Computed values

Mg₅PdSi (P4/mmm) by DFT-r2SCAN → D_calc 3.15 g cm⁻³, energy relative to competing phases 73 meV atom⁻¹, energy of cohesion 2.73 eV/atom, DOS(EF) 0.23 per eV per atom